Simulation summary

With a mean-field microkinetic model on rev-vdW-DF2 (worse than guessing on published processes), we obtain for thermal ALD of RhAl on Al/Rh-terminated RhAl(110) from [RhCl(CO)2]2, then AlI3, then H2 (doses: 10 Pa for 2 s then 100 Pa for 10 s then 100 Pa for 10 s, with 5 s purges) (remark: this model missed its lab check; growth from the precursor alone may be false; the model has no sink for the precursor's carbon, so any that stays limits growth; no sign that the precursor is stable; the precursor may go on decomposing, so the real window may end far lower; the film may be impure; by-products leave only because the model's crowding weakens their binding) an upper temperature limit of the ALD window (scanned from 50 to 400 °C) of 300 °C.